Calculated properties

IrPd₂Sn₄ (space group R3̄m); vdW-DF2 (remark: doubtful: it includes the strain energy of another functional's geometry); energy of formation -0.1 eV per atom
Ca₂Fe₂Ge₂N (010) (space group C2/m), film thickness 3.9 Å; DFT (PBEsol); work function 3.7 eV
Cd₅Se₇Zn₂ (space group Cm), point defect As_Se (site 1 of 7), substitution level 1/21; PET-OMat-S+D3(BJ) (machine-learned potential); substitution energy 1.8 eV
CsO3Br (space group R3m), S substituting for Br, 1 in 9; HSE06 hybrid DFT; computed widest gap near the Fermi level 3.015 eV; computed gap between filled and empty levels 3.015 eV; net spin moment of the cell 1 μB; largest spin moment on one atom 0.139 μB
Sn2Ge3Si3 (space group Amm2); r2SCAN meta-GGA; lattice constant a 4.111 Å; lattice constant b 8.197 Å; lattice constant c 11.66 Å
Pt3S2Se2Te2 (space group Cm), neutral Se vacancy (site 2 of 2), 36-atom cell, from the pure elements; r2SCAN+rVV10 (remark: doubtful: it includes the strain energy of another functional's geometry); defect formation energy 1.9 eV
AsLiO₄Rb₂ (space group P2₁), point defect Sr_Rb (7-fold site), substitution level 1/8; r2SCAN+D4; net spin moment of the cell 1 μB; largest spin moment on one atom 0.241 μB
Pb₃SeSn₂Te₄ (100) (space group Imm2), film thickness 4.5 Å; HSE06 hybrid DFT; electron affinity 3.4 eV
Cs₂F₆NaW (space group Fm3̄m); r2SCAN-L (remark: doubtful: the average over energy may be far from the value at the Fermi level itself, and can even change the other way); density of states within about 0.4 eV of the Fermi level 0.839 states/eV per atom
F₆RaSn (space group R3̄), neutral point defect V_F, supercell size: 24 atoms; HSE06 hybrid DFT (remark: doubtful: two programs disagree under PBEsol); largest spin moment on one atom 0.159 μB
dibarium nitride (112̄0) (space group R3̄m), film thickness 3.9 Å; DFT (PBEsol); mean distance to the nearest neighbour 2.486 Å; distance between the film's outermost nuclei 2.363 Å; shortest distance between two atoms 2.486 Å
mullite-type Al₄Bi₂O₉, point defect Cd_Al (6-fold site), substitution level 1/8; WC (remark: doubtful: it includes the strain energy of another functional's geometry); substitution energy 7.4 eV
Ga₅In₃S₄Se₄ (space group P1), point defect P_S (site 2 of 4), substitution level 1/8; DFT-LDA (remark: doubtful: it includes the strain energy of another functional's geometry); substitution energy 1.9 eV
CaInN (space group P4/nmm), neutral point defect V_N, vs. pure elements, 24 atoms/cell; r2SCAN+D3(BJ); defect formation energy 0.7 eV
Au₂KTe₂Tl (112̄0) (space group P3̄m1), film thickness 7.0 Å; HSE06 hybrid DFT; computed band gap 1.6 eV
Ga₂In₃Sb₅ (100) (space group I4̄m2), film thickness 9.0 Å; r2SCAN meta-GGA; electron affinity 4.0 eV
AuLa₂Pd₃Sb₄ (space group C222), point defect As_Sb (site 2 of 3), substitution level 1/12; r2SCAN+SOC; density of states within about 0.4 eV of the Fermi level 0.359 states/eV per atom
ε-iron monosilicide (space group P2₁3), point defect Sc_Fe, substitution level 1/32; r2SCAN meta-GGA (remark: doubtful: the cells may be in different spin or electronic states, so their differences needn't come from the stated change); substitution energy 0.3 eV
PdPS (space group P213); PET-OMat-S (machine-learned potential); lowest optical phonon at the zone centre (negative if imaginary) 108.6 cm⁻¹
Mo2S2SeTe, sheet; r2SCAN meta-GGA (remark: doubtful); ionization potential 5.2 eV
pyrite-type PbO2 (space group Pa-3), Zn substituting for Pb, 25% Zn; MS0 (remark: doubtful: the moment doesn't fit the electron count, so bands are partly filled on this k-mesh); net spin moment of the cell 2.112 μB; largest spin moment on one atom 0.314 μB
wurtzite gallium monoarsenide, point defect Li_Ga, substitution level 1/18; r2SCAN+D3(BJ) (remark: doubtful: it includes the strain energy of another functional's geometry); substitution energy 1.3 eV
CrLaS₃ (001) (space group Pnma), film thickness 6.5 Å; r2SCAN meta-GGA; net moment 0.6 μB per atom
As₄Ga₆InSb₃ (space group P1), neutral point defect Sb_As (site 1 of 4), vs. pure elements, 28 atoms/cell; DFT-LDA (remark: doubtful: it includes the strain energy of another functional's geometry); defect formation energy 0.3 eV
stannite Cu₂SiTe₄Zn, point defect As_Te, substitution level 1/16; r2SCAN meta-GGA (remark: doubtful); substitution energy 0.5 eV
MgPb₆S₆Se₂Zn (space group Imm2); DFT (PBEsol); energy of formation -0.6 eV per atom
Ga₃InTe₄ (space group P6₃mc), point defect Sn_Ga (site 1 of 3), substitution level 1/18; vdW-DF3-opt1 (remark: doubtful: it includes the strain energy of another functional's geometry); substitution energy 0.8 eV
As₂Rh₂SeTe (space group P2₁); BEEF-vdW; energy of formation -0.5 eV per atom
C₂LiLuO₆ (space group R3̄), point defect Hg_Li, substitution level 1/4; DFT (PBEsol); substitution energy 5.3 eV
IrNi₂Zn₄ (space group I4/mmm); r2SCAN meta-GGA; density of states within about 0.4 eV of the Fermi level 0.352 states/eV per atom
Ir5CoAl4, (110) film, about 8 Å thick, with Rh for the outermost Co; HISS; computed band gap 0.0 eV
K₂Ni₃Se₄ (010) (space group Fddd), film thickness 10.4 Å; r2SCAN+rVV10 (remark: doubtful: it includes the strain energy of another functional's geometry); surface energy 0.9 J/m²